First-principles data

compound	symmetry	functional	E_form [eV/atom]
ordered Mg0.5Zn0.5Se	Pmn21	vdW-DF-cx	-1.0